First-principles data

We ran DFT-HSE06 on Ga on Al's site near the interface of amorphous Al2O3 on amorphous InGa3Zn2O8 (0.3 Å into the amorphous Al2O3 from interface 2, at a site bonded to 4 O) (remark: one site in one model; involves a charge at which the stack's own anions bond to each other; this method missed its lab check) and found that its transition level above valence band of amorphous InGa3Zn2O8 (+2/0) is 1.10 eV, its transition level below conduction band of amorphous InGa3Zn2O8 (+2/0) is 1.76 eV, its transition level above valence band of amorphous Al2O3 (+2/0) is 0.73 eV and its transition level below conduction band of amorphous Al2O3 (+2/0) is 4.70 eV.
We ran TASK on Sn_Ga near the a-HfO₂/a-InGa₃Zn₂O₈ interface (1.2 Å from interface 1 on the amorphous InGa₃Zn₂O₈ side) (remark: one site in one model; one charge is only metastable; the glass itself may hold the carrier; includes a wider rearrangement of the stack; the same calculation in HSE06 missed its lab check) and found that its transition level above valence band of amorphous InGa3Zn2O8 (+1/-1) is 3.33 eV.